First-principles data

Q: What does DFT-HSE06 give for Ba6P2BrCl3 in C2/m?
A: The calculated band gap is 0.00 eV.

Task: estimate the DFT-HSE06 result for EuHAt in P4/nmm, tetragonal.
Answer: calculated band gap 2.41 eV

Q: What does DFT-r2SCAN give for LaAgSi2 in P21/m?
A: The calculated band gap is 0.00 eV.

Q: What does DFT-HSE06 give for the scandium plutonium sulfide Sc2PuS4 in Cmcm, orthorhombic?
A: The calculated band gap is 0.00 eV.

Task: estimate the DFT-r2SCAN result for the La-Y-Rh-Ga compound LaYRh2Ga2 in P-3m1, trigonal.
Answer: calculated band gap 0.00 eV

Q: What does DFT-HSE06 give for K10Se4S in I4/m, tetragonal?
A: The calculated band gap is 3.10 eV.

Task: estimate the DFT-HSE06 result for BaCuBe2F8 in C2/m.
Answer: calculated band gap 4.78 eV

Q: What does DFT-HSE06 give for BaP2O6 in P21/c?
A: The calculated band gap is 7.55 eV.

Q: What does DFT-HSE06 give for the strontium iron technetium oxide Sr2FeTcO6 in I4/m, tetragonal?
A: The calculated band gap is 0.00 eV.

Task: estimate the DFT-HSE06 result for the barium yttrium silver sulfide BaYAgS3 in Cmcm, orthorhombic.
Answer: calculated band gap 2.54 eV

Q: What does DFT-HSE06 give for Sr3SF3 in R-3?
A: The calculated band gap is 1.54 eV.

Task: estimate the DFT-HSE06 result for β-Hg3K2Ge2S8.
Answer: calculated band gap 2.33 eV
Experiment gives it a band gap of 2.7 eV (monoclinic).